Computed values

When SmCoO3 (space group Pnma) is calculated with r2SCAN+U shifted to the HSE06 gap, the long-wavelength index of refraction is 2.39, the electronic contribution to the dielectric constant is 5.69, the RI at 589 nm is 2.53, the long-wavelength birefringence is 0.030, the birefringence (λ = 589 nm) is 0.038 and the Abbe coefficient is 11.
We ran r2SCAN+U shifted to the HSE06 gap on KFe2(HSeO3)(SeO3)3 (space group P2, #3) and found that its long-wavelength index of refraction is 1.91, its electronic contribution to the dielectric constant is 3.64, its RI at 589 nm is 1.97, its long-wavelength birefringence is 0.129, its birefringence (λ = 589 nm) is 0.146 and its Abbe coefficient is 19.
We ran r2SCAN shifted to the HSE06 gap on SnV4O12 (space group C2, #5) and found that its long-wavelength index of refraction is 2.01, its electronic contribution to the dielectric constant is 4.03, its RI at 589 nm is 2.08, its long-wavelength birefringence is 0.089, its birefringence (λ = 589 nm) is 0.093 and its Abbe coefficient is 21.
We ran r2SCAN shifted to the HSE06 gap on Li5PaO5 (space group C2/m, #12) and found that its long-wavelength index of refraction is 1.78, its electronic contribution to the dielectric constant is 3.17, its RI at 589 nm is 1.81, its long-wavelength birefringence is 0.036, its birefringence (λ = 589 nm) is 0.038 and its Abbe coefficient is 40.
When Ra2MgMoO6 (space group Fm-3m) is calculated with r2SCAN shifted to the HSE06 gap, the long-wavelength index of refraction is 2.21, the electronic contribution to the dielectric constant is 4.87, the RI at 589 nm is 2.30, the Abbe coefficient is 17, the photon energy at which the direct absorption coefficient reaches 1 μm⁻¹ is 3.78 eV and the calculated absorption onset relative to the band gap is 0.28 eV.
We ran r2SCAN+rVV10 shifted to the HSE06 gap on RbAg5Cl8 (space group P-1) and found that its long-wavelength index of refraction is 4.35, its electronic contribution to the dielectric constant is 18.9, its RI at 589 nm is 1.21, its long-wavelength birefringence is 2.806, its birefringence (λ = 589 nm) is 1.230 and its photon energy at which the direct absorption coefficient reaches 1 μm⁻¹ is 0.57 eV.
We ran r2SCAN+rVV10 shifted to the HSE06 gap on Ca2(O2)Br2 (space group C2/m, #12) and found that its long-wavelength index of refraction is 1.76, its electronic contribution to the dielectric constant is 3.09, its RI at 589 nm is 1.78, its long-wavelength birefringence is 0.098, its birefringence (λ = 589 nm) is 0.102 and its Abbe coefficient is 44.
We ran r2SCAN+rVV10 shifted to the HSE06 gap on GaPH4Cl4 (space group I41/a, #88) and found that its long-wavelength index of refraction is 1.67, its electronic contribution to the dielectric constant is 2.78, its RI at 589 nm is 1.69, its long-wavelength birefringence is 0.020, its birefringence (λ = 589 nm) is 0.021 and its Abbe coefficient is 42.